DFT results

- Ag3PSe4 (#31), under biaxial strain of -1.5% in the (001) plane: r2SCAN first-shell Se bond distance (max.) 2.232 angstrom, out-of-plane strain ε⊥ for the (001) orientation 1.552 %